When neutral interstitial oxygen (Oᵢ) in MgCdSSe (space group Cm) (36-atom cell, from the pure elements) is calculated with hybrid DFT (HSE06), the E_f is -0.60 eV.